Formula & Symmetry & Functional & Mean distance from In to its 3 nearest neighbours [Å] & Mean distance from Hf to its 3 nearest neighbours [Å] \\
\hline
HfIn$_{2}$N$_{2}$ & #6 & rVV10 & 2.589 & 2.127 \\